Simulation summary

compound & space group & method & softest optical mode frequency at q = 0 (negative if unstable) [1/cm] \\
\hline
W2AlN & P63/mmc & PET-OMAD-S (machine-learned potential) & 38.13 \\